Simulation summary

Compound	Symmetry	Theory	Reciprocal screening length [Å⁻¹]
Al32Sb16P15N	I-4	a fit to the RPA's screening (on r²SCAN's bands)	1.17
SrWN3	P1	a fit to the RPA's screening (on r²SCAN's bands)	1.37
normal spinel Al₂MgO₄	-	a fit to the RPA's screening (on r²SCAN's bands)	1.47
CdGaSbSe	Pca21	a fit to the RPA's screening (on r²SCAN's bands)	1.15
CaZn2Te3	Cc	a fit to the RPA's screening (on r²SCAN's bands)	1.14
Cu2ZnSiS4	Pmn21	a fit to the RPA's screening (on r²SCAN's bands)	1.31
La2Ga4O9	Pbam	a fit to the RPA's screening (on r²SCAN's bands)	1.40
BaLi₂Te₂	P3̄m1	a fit to the RPA's screening (on r²SCAN's bands)	1.11